Simulation summary

According to transition-state theory on HSE06-D3(BJ)//r2SCAN+rVV10 with a ωB97M-V cluster correction, the reaction SiHCl(g) + H* → SiH2Cl* (insertion in a surface bond) at a surface Si atom on H-Si(111) surface (simulation cell of area 1.15 nm²) (remark: not checked against measurements) has a log10 of the rate constant (s⁻¹) for reaction from the adsorbed state at 800 °C of 12.4 and a log10 of the rate constant (s⁻¹) for reaction from the adsorbed state at 1000 °C of 12.4.
According to transition-state theory on rev-vdW-DF2//r2SCAN+rVV10, the reaction O-Hf(NEtMe)2(OH)* + H2O → O-Hf(NEtMe)(OH)2* + HNEtMe (co-reactant's ligand exchange; following O-H* + Hf(NEtMe)4 → O-Hf(NEtMe)3* + HNEtMe and then O-Hf(NEtMe)3* + H2O → O-Hf(NEtMe)2(OH)* + HNEtMe; the grafted Hf is bonded to one O and one OH of the surface) on SiO2(101) surface (α-cristobalite) bearing 4.9 OH/nm² as single silanols (surface supercell of 1.63 nm²) (remark: r2SCAN+rVV10 missed its lab check on barriers; a lower path may exist) has a log10 of the rate constant in s⁻¹ from the adsorbed state at 300 °C of 8.1 and a log10 of the rate constant in s⁻¹ from the adsorbed state at 400 °C of 8.7.
At the transition-state theory on RPBE//r2SCAN+rVV10 level, the etch step (*Ge)2GeCl2 → the surface without it + GeCl2(g) (GeCl2 leaving; once the site has reacted with 1 Cl2) on Si0.5Ge0.5(100)-(2×1), with one Cl on each dimer atom (at a site where one Ge atom starts bonded to Cl at 2.14, Cl at 2.25, Ge at 2.43, Ge at 2.53 Å, 1.22 nm² cell) (remark: r2SCAN+rVV10 missed its lab check on barriers; a lower path may exist; includes the strain of a crowded layer; one random arrangement of the alloy) shows a lg k from the beginning of the path, k in s⁻¹, at 25 °C of 5.4, a lg k from the beginning of the path, k in s⁻¹, at 250 °C of 9.0 and a lg k from the beginning of the path, k in s⁻¹, at 600 °C of 10.9.